Computed values

Q: What does PBEsol give for a neutral molybdenum interstitial in Ta2Nb2MoP5 (#187) (30-atom cell)?
A: The DOS near EF (about ±0.4 eV) is 0.419 states/eV per atom.

Task: estimate the LDA result for a neutral zinc-site vacancy in a sheet of indium zinc sulfide (28-atom cell) (remark: doubtful: the moment doesn't fit the electron count, so bands are partly filled on this k-mesh).
Answer: total magnetic moment per cell 1.778 μ_B and highest spin magnetic moment among all atomic sites 0.565 μ_B

Q: What does PBEsol give for Cd2HgS2Se (Cmc21)?
A: The B0 is 58 GPa.

Task: estimate the PBEsol result for the Nb8Ni(100) surface (#139) (4.8 Å film).
Answer: theoretical Eg 0.00 eV

Task: estimate the rev-vdW-DF2 result for a 2D sheet of TlCdFBr2 (#11) (1 layer).
Answer: ionization energy 6.76 eV

Q: What does MEAM (force field) give for MnFe2Co3 (#123)?
A: The volume per atom is 11.6 Å^3/atom.

Task: estimate the LDA result for a neutral titanium-site vacancy (15-fold site) in Ti10VSb5 (#5) (32-atom cell).
Answer: DOS near EF (about ±0.4 eV) 1.107 states/eV per atom

Q: What does r2SCAN give for Hg substituting for Al (site 1 of 2) in D022 TiAl3 (I4/mmm) (1 in 27)?
A: The DOS near EF (about ±0.4 eV) is 0.456 states/eV per atom.

Task: estimate the PBEsol result for the CuIn6Sb2(10-10) surface (#189) (6.8 Å film).
Answer: electron work function 4.19 eV

Q: What does PBEsol give for a substitutional lithium impurity at the cadmium site in SrCd2As2 (#164) (1 in 12) (remark: doubtful)?
A: The energy of substitution is -0.52 eV.

Q: What does HSE06 give for the (111) surface of L12 TaRh3 (Pm-3m) (17.8 Å film)?
A: The DOS near EF (about ±0.2 eV) is 0.525 states/eV per atom.

Q: What does PBEsol give for a neutral selenium interstitial in NaCr5Se8 (#12) (28-atom cell)?
A: The total magnetic moment per cell is 30 μ_B and the highest spin magnetic moment among all atomic sites is 2.960 μ_B.